crystal & symmetry & case & functional & remark & result \\
\hline
Ga$_{2}$O$_{3}$ (amorphous) & - & O atom (bonded to 3 Ga; 3.99 Å from the defect) at an O vacancy (charge 0; the missing O was bonded to 3 Ga; nearest metals Ga at 1.6 Å, Ga at 1.6 Å, Ga at 1.9 Å, Ga at 3.4 Å and Ga at 3.5 Å) & DFT (r2SCAN) & such values missed their lab check; a learned potential made the glass; the sign means little, as η is near 1 & NQCC C_Q for ¹⁷O 2.72 MHz; asymmetry parameter of the nuclear quadrupole interaction 0.94 \\
polar tetragonal (P4mm) BaTiO$_{3}$(001) slab between the (001) faces of two short-circuited platinum electrodes & - & 17 cation planes thick, ending in BaO, at -1% biaxial strain, fcc Pt strained to fit the film, abrupt single-domain model, planes counted from the interface that the polarization points away from & r2SCAN+rVV10 & not checked against measurements & DOS at the Fermi level in cation layer 13 1.3e-06 per eV per cation; DOS at the Fermi level in cation layer 14 0.00035 per eV per cation; DOS at the Fermi level in cation layer 15 0.00012 per eV per cation; DOS at the Fermi level in cation layer 16 0.0061 per eV per cation; DOS at the Fermi level in cation layer 17 0.019 per eV per cation \\
hexagonal Sn$_{3}$Lu$_{5}$ & P6$_{3}$/mcm & DFT-r2SCAN optimised crystal structure & LAK & - & ρ₀λ product along a (constant mean free path approximation) 41.1 ×10⁻¹⁶ Ω m²; ρλ along the c axis at constant λ 32.2 ×10⁻¹⁶ Ω m²; resistivity × mean free path (constant MFP, based on direction-averaged conductivity) 37.6 ×10⁻¹⁶ Ω m² \\
HI adsorbed on the Ir (111) facet & - & - & detailed balance with unit sticking on rev-vdW-DF2 & this method missed its lab check on binding energies; some starts fell apart, so it may be short-lived & log10 k$_{des}$(200 °C) in s⁻¹ 7.5; log10 k$_{des}$(300 °C) in s⁻¹ 8.7; log10 k$_{des}$(400 °C) in s⁻¹ 9.5 \\